DFT results

When substitutional Mo at the Si site 3.4 Å below the Si/Ti-terminated TiSi(210) surface (axes b < c < a) is calculated with rev-vdW-DF2, the perpendicular height of molybdenum measured from the outermost atoms of the clean surface is -3.46 Å, the Δr(Mo) relative to the lattice site is 0.37 Å, the distance between Mo and the closest Ti atom is 2.50 Å, the distance between Mo and the closest Si atom is 2.53 Å, the Bader net atomic charge Q(Mo) is -0.88 e and the largest atomic displacement in the host lattice is 0.27 Å.